{"compound": "amorphous indium gallium zinc oxide with an atomic ratio of In:Ga:Zn = 2:2:1", "system": "O atom (bonded to 2 In and 1 Ga; 3.24 Å from the defect) at interstitial H (charge -1; as H on metal; nearest metals In at 1.8 Å, Ga at 1.9 Å, Zn at 3.3 Å, In at 3.4 Å and In at 3.4 Å)", "method": "HSE06 on r2SCAN geometries", "remark": "such values missed their lab check; a learned potential made the glass; usually not the lowest form at this charge; includes a lasting rearrangement of the glass", "electric quadrupole coupling constant C_Q of the O-17 nucleus [MHz]": 3.05}
{"compound": "Re at the Σ5 (001) twist grain boundary in bcc Mo", "system": "substituting for Mo 3.4 Å from the boundary plane, one solute atom per 0.99 nm²", "method": "r2SCAN meta-GGA", "remark": "this method missed its lab check", "solute binding energy relative to a substitutional site in bulk Mo, negative if bound [eV]": -0.13}
{"compound": "Y11Ni4In9", "space_group": "Cmmm", "system": "r2SCAN structure, axes c < a < b", "method": "r2SCAN + SOC + Boltzmann transport with a constant mean free path", "remark": "not checked against measurements", "transverse orbital magnetoresistance Δρ/ρ at Bλ = 100 T nm (averaged over three axes) [%]": 4.4, "transverse orbital magnetoresistance Δρ/ρ at Bλ = 1000 T nm (averaged over three axes) [%]": 100, "longitudinal orbital MR (three-axis average, field × mean free path = 100 T nm) [%]": 1.8, "longitudinal orbital MR (three-axis average, field × mean free path = 1000 T nm) [%]": 22}
{"compound": "Σ7 (321)[-111] symmetric tilt grain boundary in fcc Rh", "method": "r2SCAN meta-GGA", "min. Rh-Rh interatomic distance, d_min [Å]": 2.48}
{"compound": "c-boron phosphide", "system": "Ni(i), neutral", "method": "r2SCAN meta-GGA", "d(Ni–B) for the 4 closest B atoms [Å]": 2.04, "Ni–B stretching force constant for the 4 nearest B neighbors [eV/Å²]": 6.5, "d(Ni–P) for the 6 closest P atoms [Å]": 2.33, "Ni–P stretching force constant for the 6 nearest P neighbors [eV/Å²]": 2.7}
{"compound": "amorphous indium gallium zinc oxide with an atomic ratio of In:Ga:Zn = 3:1:2", "system": "O atom (bonded to 3 In and 1 Zn; 2.94 Å from the defect) at interstitial H (charge +1; as a hydroxyl; nearest metals In at 2.4 Å, In at 2.6 Å, In at 2.8 Å, In at 2.9 Å and In at 3.4 Å)", "method": "r2SCAN meta-GGA", "remark": "such values missed their lab check; a learned potential made the glass", "electric quadrupole coupling constant C_Q of the O-17 nucleus [MHz]": -2.81, "asymmetry η_Q of the quadrupole coupling tensor": 0.53}
{"compound": "surface reaction SiH3CH3_ads → CH3_ads + SiH3_ads on TaSi2(10-12), Si termination", "method": "RPBE//rev-vdW-DF2", "remark": "only an estimate, as no saddle converged; a reactant or product has no intact minimum; further bonds break past the saddle", "transition-state energy relative to the gas-phase reactant [eV]": 1.11}
{"compound": "amorphous form of InGaZnO4", "system": "O atom (bonded to 3 In and 1 Ga; 3.24 Å from the defect) at an O vacancy (charge 0; the missing O was bonded to 3 In and 1 Zn; nearest metals Zn at 1.6 Å, In at 1.6 Å, In at 2.3 Å, In at 2.5 Å and Ga at 3.6 Å)", "method": "r2SCAN meta-GGA", "remark": "such values missed their lab check; a learned potential made the glass", "electric quadrupole coupling constant C_Q of the O-17 nucleus [MHz]": 1.79, "asymmetry η_Q of the quadrupole coupling tensor": 0.80}
{"compound": "bare Ru(0001)", "system": "reaction [C4H9S]* + Ru(EtCp)(NC4H4) → EtCp* + [C4H9S]Ru(NC4H4) (Ru(EtCp)(NC4H4) = (ethylcyclopentadienyl)(pyrrolyl)ruthenium) at a full inhibitor layer of butanethiol (bound by BuSH → C4H9S* + ½ H2; 5.7 per nm²), less one molecule per cell,, 1.57 nm² cell, gas at 10 Pa", "method": "transition-state theory on optB88-vdW//r2SCAN+rVV10", "remark": "not checked against measurements; an inhibitor lifts off the surface, over an unknown barrier; from a constrained structure, not a true saddle; includes a rearrangement of the surface; the top may be a constrained point on the way into the layer; with estimated vibrations", "lg(k/s⁻¹) for the reaction starting from the adsorbed state, 250 °C": -14.2}
{"compound": "amorphous indium gallium zinc oxide with an atomic ratio of In:Ga:Zn = 1:1:4", "system": "Zn atom (bonded to 4 O; 3.08 Å from the defect) at an O vacancy (charge +2; the missing O was bonded to 2 Ga and 1 Zn; nearest metals Zn at 2.6 Å, Ga at 3.0 Å, Zn at 3.1 Å, Ga at 3.1 Å and In at 3.1 Å)", "method": "r2SCAN meta-GGA", "remark": "such values missed their lab check; a learned potential made the glass; includes a lasting rearrangement of the glass; the sign means little, as η is near 1", "electric quadrupole interaction constant C_Q(⁶⁷Zn) [MHz]": 16.2, "asymmetry η_Q of the quadrupole coupling tensor": 0.90}
{"compound": "a regular In-O bond near the interface of amorphous Al2O3 on amorphous InGaZnO4", "system": "2.0 Å into the amorphous InGaZnO4 from interface 1, total charge 0, reaction: In-O + H2O → In-OH + H-O", "method": "r2SCAN meta-GGA", "remark": "one path at one site in one model; the bonds that change differ from those named; not checked against measurements", "ΔE_IS vs. neutral site + H2O(g) [eV]": -0.24, "TS energy referenced to the separated reactants, neutral site and gas-phase H2O [eV]": 0.02, "E_FS relative to neutral site + H2O(g) [eV]": -0.40}
{"compound": "aqueous complexation reaction [Cr(H2O)6]3+ + C2H3N3 = [Cr(C2H3N3)(H2O)5]3+ + H2O", "system": "ligand, in any protonation state: 1,2,4-triazole", "method": "PBE0-D3(BJ)/SMD//B3LYP-D4 with 12 explicit outer waters", "remark": "the same calculation in ωB97M-V/SMD missed its lab check; the method's mean absolute error on like measurements is 2.2 log units", "log10 of the complex formation constant at 25 °C": 3.7}